Computed values

* monoclinic In₂GaAlN₄ (indium gallium aluminum nitride) in Cm, No. 8, (001)-plane biaxial strain: +2.4%, cell clamped out of plane: GFN1-xTB (tight binding) energy relative to the unstrained cell 10.03 meV/atom, mean in-plane stress, positive in tension 4.280 GPa